First-principles data

At the r2SCAN shifted to the HSE06 gap level, CrVO4-type O4PTl shows a refractive index n (λ → ∞) of 1.85, an optical permittivity ε_opt of 3.41, a refractive index n (λ = 589 nm) of 1.89, a birefringence in the long-wavelength limit of 0.080, a birefringence value (Δn) at λ = 589 nm of 0.087 and a direct-transition absorption onset at α = 1 × 10⁴ cm⁻¹ of 4.26 eV. At the r2SCAN+rVV10 shifted to the HSE06 gap level, C2H12Cl6N6Sn in C2/c shows a refractive index n (λ → ∞) of 1.68, an optical permittivity ε_opt of 2.81, a refractive index n (λ = 589 nm) of 1.70, a birefringence in the long-wavelength limit of 0.101, a birefringence value (Δn) at λ = 589 nm of 0.105 and a V_d of 39. According to r2SCAN+U+rVV10 shifted to the HSE06 gap, (H3O)Cr(H5O2)F5·2H2O in Pc has a refractive index n (λ → ∞) of 1.44, an optical permittivity ε_opt of 2.07, a refractive index n (λ = 589 nm) of 1.45, a birefringence in the long-wavelength limit of 0.030, a birefringence value (Δn) at λ = 589 nm of 0.030 and a V_d of 85. At the r2SCAN+U shifted to the HSE06 gap level, MnO8P2Ti in R3 shows a refractive index n (λ → ∞) of 1.82, an optical permittivity ε_opt of 3.33, a refractive index n (λ = 589 nm) of 1.89, a birefringence in the long-wavelength limit of 0.023, a birefringence value (Δn) at λ = 589 nm of 0.022 and a direct-transition absorption onset at α = 1 × 10⁴ cm⁻¹ of 2.58 eV. At the r2SCAN shifted to the HSE06 gap level, CuF6Hf in C2/m shows a refractive index n (λ → ∞) of 1.42, an optical permittivity ε_opt of 2.02, a refractive index n (λ = 589 nm) of 1.43, a birefringence in the long-wavelength limit of 0.017, a birefringence value (Δn) at λ = 589 nm of 0.019 and a V_d of 88. At the r2SCAN shifted to the HSE06 gap level, GaLa2NiSe5 in Cmc21 shows a refractive index n (λ → ∞) of 3.03, an optical permittivity ε_opt of 9.17, a refractive index n (λ = 589 nm) of 3.20, a birefringence in the long-wavelength limit of 0.110, a birefringence value (Δn) at λ = 589 nm of 0.192 and a direct-transition absorption onset at α = 1 × 10⁴ cm⁻¹ of 0.95 eV. According to r2SCAN+U shifted to the HSE06 gap, CaCoF6Sr in P-31c has a refractive index n (λ → ∞) of 1.44, an optical permittivity ε_opt of 2.08, a refractive index n (λ = 589 nm) of 1.45, a birefringence in the long-wavelength limit of 0.019, a birefringence value (Δn) at λ = 589 nm of 0.020 and a V_d of 88. At the r2SCAN+rVV10 shifted to the HSE06 gap level, C12H22CdN4O14 in P-1 shows a refractive index n (λ → ∞) of 1.68, an optical permittivity ε_opt of 2.81, a refractive index n (λ = 589 nm) of 1.71, a birefringence in the long-wavelength limit of 0.321, a birefringence value (Δn) at λ = 589 nm of 0.364 and a V_d of 26. According to r2SCAN+U shifted to the HSE06 gap, Mo5O16Pa in P2 has a refractive index n (λ → ∞) of 2.47, an optical permittivity ε_opt of 6.09, a refractive index n (λ = 589 nm) of 3.10, a birefringence in the long-wavelength limit of 0.215, a birefringence value (Δn) at λ = 589 nm of 1.321 and a direct-transition absorption onset at α = 1 × 10⁴ cm⁻¹ of 1.92 eV. According to r2SCAN shifted to the HSE06 gap, B6O16Si2Sr3 in P-1 has a refractive index n (λ → ∞) of 1.65, an optical permittivity ε_opt of 2.73, a refractive index n (λ = 589 nm) of 1.66, a birefringence in the long-wavelength limit of 0.024, a birefringence value (Δn) at λ = 589 nm of 0.025 and a V_d of 86. According to r2SCAN+U shifted to the HSE06 gap, CaNa2O9P2V in Pnma has a refractive index n (λ → ∞) of 1.70, an optical permittivity ε_opt of 2.90, a refractive index n (λ = 589 nm) of 1.72, a birefringence in the long-wavelength limit of 0.086, a birefringence value (Δn) at λ = 589 nm of 0.092 and a V_d of 48. At the r2SCAN shifted to the HSE06 gap level, Cs2MnGaH6 in P-3m1 shows a refractive index n (λ → ∞) of 1.96, an optical permittivity ε_opt of 3.84, a refractive index n (λ = 589 nm) of 2.04, a birefringence in the long-wavelength limit of 0.237, a birefringence value (Δn) at λ = 589 nm of 0.289 and a V_d of 15. According to r2SCAN+rVV10 shifted to the HSE06 gap, Ba3CeS7 in Imm2 has a refractive index n (λ → ∞) of 2.39, an optical permittivity ε_opt of 5.69, a refractive index n (λ = 589 nm) of 2.85, a birefringence in the long-wavelength limit of 0.109, a birefringence value (Δn) at λ = 589 nm of 0.045 and a direct-transition absorption onset at α = 1 × 10⁴ cm⁻¹ of 2.14 eV. At the r2SCAN shifted to the HSE06 gap level, Cs4Cu3F10 in C2 shows a refractive index n (λ → ∞) of 1.52, an optical permittivity ε_opt of 2.32, a refractive index n (λ = 589 nm) of 1.54, a birefringence in the long-wavelength limit of 0.027, a birefringence value (Δn) at λ = 589 nm of 0.036 and a V_d of 48. At the r2SCAN+rVV10 shifted to the HSE06 gap level, C13H19NO3 in P21 shows a refractive index n (λ → ∞) of 1.69, an optical permittivity ε_opt of 2.84, a refractive index n (λ = 589 nm) of 1.71, a birefringence in the long-wavelength limit of 0.152, a birefringence value (Δn) at λ = 589 nm of 0.173 and a V_d of 34. At the r2SCAN shifted to the HSE06 gap level, Cu2O4W in P-1 shows a refractive index n (λ → ∞) of 2.46, an optical permittivity ε_opt of 6.04, a refractive index n (λ = 589 nm) of 2.71, a birefringence in the long-wavelength limit of 0.178, a birefringence value (Δn) at λ = 589 nm of 0.220 and a direct-transition absorption onset at α = 1 × 10⁴ cm⁻¹ of 2.40 eV. According to r2SCAN shifted to the HSE06 gap, CuFr2H3 in C2/c has a refractive index n (λ → ∞) of 1.91, an optical permittivity ε_opt of 3.63, a refractive index n (λ = 589 nm) of 2.03, a birefringence in the long-wavelength limit of 0.023, a birefringence value (Δn) at λ = 589 nm of 0.030 and a direct-transition absorption onset at α = 1 × 10⁴ cm⁻¹ of 2.58 eV. According to r2SCAN shifted to the HSE06 gap, AcHS in P63/mmc has a refractive index n (λ → ∞) of 2.39, an optical permittivity ε_opt of 5.71, a refractive index n (λ = 589 nm) of 2.49, a birefringence in the long-wavelength limit of 0.051, a birefringence value (Δn) at λ = 589 nm of 0.053 and a V_d of 19. At the r2SCAN+U shifted to the HSE06 gap level, magnetoplumbite-type Cr9Ga3O19Sr shows a refractive index n (λ → ∞) of 2.10, an optical permittivity ε_opt of 4.40, a refractive index n (λ = 589 nm) of 2.15, a birefringence in the long-wavelength limit of 0.044, a birefringence value (Δn) at λ = 589 nm of 0.047 and a V_d of 29. According to r2SCAN shifted to the HSE06 gap, Ag2F4O2Tc in C2/m has a refractive index n (λ → ∞) of 2.38, an optical permittivity ε_opt of 5.67, a refractive index n (λ = 589 nm) of 3.22, a birefringence in the long-wavelength limit of 1.140, a birefringence value (Δn) at λ = 589 nm of 2.563 and a direct-transition absorption onset at α = 1 × 10⁴ cm⁻¹ of 2.12 eV. At the r2SCAN+U shifted to the HSE06 gap level, BH3NaO10P2V in C2/c shows a refractive index n (λ → ∞) of 1.63, an optical permittivity ε_opt of 2.66, a refractive index n (λ = 589 nm) of 1.65, a birefringence in the long-wavelength limit of 0.052, a birefringence value (Δn) at λ = 589 nm of 0.055 and a V_d of 60. According to r2SCAN shifted to the HSE06 gap, Bi2Ir2TiZr in Pm has a refractive index n (λ → ∞) of 4.15, an optical permittivity ε_opt of 17.2, a refractive index n (λ = 589 nm) of 5.35, a birefringence in the long-wavelength limit of 0.010, a birefringence value (Δn) at λ = 589 nm of 0.065 and a direct-transition absorption onset at α = 1 × 10⁴ cm⁻¹ of 1.15 eV. At the r2SCAN+rVV10 shifted to the HSE06 gap level, RbFeS2 in C2/c shows a refractive index n (λ → ∞) of 2.22, an optical permittivity ε_opt of 4.94, a refractive index n (λ = 589 nm) of 2.43, a birefringence in the long-wavelength limit of 0.295, a birefringence value (Δn) at λ = 589 nm of 0.401 and a direct-transition absorption onset at α = 1 × 10⁴ cm⁻¹ of 2.68 eV. According to r2SCAN shifted to the HSE06 gap, CaF6Pd in R-3 has a refractive index n (λ → ∞) of 1.64, an optical permittivity ε_opt of 2.70, a refractive index n (λ = 589 nm) of 1.67, a birefringence in the long-wavelength limit of 0.021, a birefringence value (Δn) at λ = 589 nm of 0.023 and a V_d of 32. According to r2SCAN+rVV10 shifted to the HSE06 gap, Cd2Mg2SeTe3 in C2 has a refractive index n (λ → ∞) of 2.42, an optical permittivity ε_opt of 5.86, a refractive index n (λ = 589 nm) of 2.64, a birefringence in the long-wavelength limit of 0.006, a birefringence value (Δn) at λ = 589 nm of 0.010 and a direct-transition absorption onset at α = 1 × 10⁴ cm⁻¹ of 2.40 eV. According to r2SCAN+rVV10 shifted to the HSE06 gap, CsErS2 in P63/mmc has a refractive index n (λ → ∞) of 2.18, an optical permittivity ε_opt of 4.74, a refractive index n (λ = 589 nm) of 2.27, a birefringence in the long-wavelength limit of 0.044, a birefringence value (Δn) at λ = 589 nm of 0.055 and a V_d of 17. According to r2SCAN shifted to the HSE06 gap, Ba3Cl2O4Te in Amm2 has a refractive index n (λ → ∞) of 1.83, an optical permittivity ε_opt of 3.35, a refractive index n (λ = 589 nm) of 1.86, a birefringence in the long-wavelength limit of 0.091, a birefringence value (Δn) at λ = 589 nm of 0.098 and a V_d of 37. According to r2SCAN shifted to the HSE06 gap, Sm3DyN4 in Pm-3m (remark: 4f levels left out) has a refractive index n (λ → ∞) of 3.47, an optical permittivity ε_opt of 12.1, a refractive index n (λ = 589 nm) of 2.78, a direct-transition absorption onset at α = 1 × 10⁴ cm⁻¹ of 0.78 eV, a computed absorption threshold measured from the band-gap energy of 0.09 eV and a direct-transition absorption onset at α = 10 × 10⁴ cm⁻¹ of 0.97 eV. At the r2SCAN shifted to the HSE06 gap level, RbMnPaN3 in P21/m shows a refractive index n (λ → ∞) of 2.39, an optical permittivity ε_opt of 5.71, a refractive index n (λ = 589 nm) of 2.65, a birefringence in the long-wavelength limit of 0.652, a birefringence value (Δn) at λ = 589 nm of 0.980 and a direct-transition absorption onset at α = 1 × 10⁴ cm⁻¹ of 2.49 eV. According to r2SCAN+rVV10 shifted to the HSE06 gap, Bi2Se2Te in R3m has a refractive index n (λ → ∞) of 4.34, an optical permittivity ε_opt of 18.8, a refractive index n (λ = 589 nm) of 5.92, a birefringence in the long-wavelength limit of 0.258, a birefringence value (Δn) at λ = 589 nm of 0.983 and a direct-transition absorption onset at α = 1 × 10⁴ cm⁻¹ of 1.11 eV. According to r2SCAN+rVV10 shifted to the HSE06 gap, C8H10ClN3O in P-1 has a refractive index n (λ → ∞) of 1.79, an optical permittivity ε_opt of 3.20, a refractive index n (λ = 589 nm) of 1.85, a birefringence in the long-wavelength limit of 0.449, a birefringence value (Δn) at λ = 589 nm of 0.542 and a V_d of 15. According to r2SCAN shifted to the HSE06 gap, K2YF5 in Pnma has a refractive index n (λ → ∞) of 1.45, an optical permittivity ε_opt of 2.10, a refractive index n (λ = 589 nm) of 1.46, a birefringence in the long-wavelength limit of 0.003, a birefringence value (Δn) at λ = 589 nm of 0.003 and a V_d of 100.